- amorphous InGaZnO4 with 6.9 OH per nm², reaction O-H* + HfCp(NMe2)3 → O-Hf(C5H5)(NMe2)2* + HNMe2 (first ligand exchange), 1.16 nm² cell: r2SCAN+rVV10 (remark: one patch of a glass that a learned potential made) net charge on the reacting N atom from Hirshfeld population analysis of the transition state -0.21 e, highest occupied orbital energy E$_{HOMO}$ of the reacted slab (vacuum level at zero, any gaseous product desorbed) -4.98 eV, slab LUMO energy relative to vacuum after the reaction step (any gaseous product removed) -3.69 eV, change in slab dipole per cell along the outward normal from before to after the step, once any volatile product has left 0.20 e Å